Computed values

HISS gives a Si vacancy near the interface of SiO2 on Si(111) (1.5 Å into the Si from interface 2, at a site bonded to 4 Si) (remark: one site in one model; includes a wider rearrangement of the stack; the carrier is trapped on other atoms nearby; the same calculation in HSE06 missed its lab check) a transition level above valence band of Si (0/-1) of 1.26 eV.